Calculations on a single Zr adatom on bare CoSi2(111), ending in a Si-Co-Si trilayer with r²SCAN+rVV10 yield a closest Co separation at the diffusion saddle point (lowest-barrier hop) of 2.25 Å, a transition-state height above the clean surface's topmost atom, for the lowest-barrier hop of 1.47 Å, a q_Bader(TS), lowest-barrier hop of 1.29 e and a Hirshfeld spin moment (absolute value) of the diffusing adatom at the top of the lowest hopping barrier of 0.00 μ_B.